Sc2Cu2In (space group P4/mbm) / r2SCAN+rVV10 / formation enthalpy -0.4 eV per atom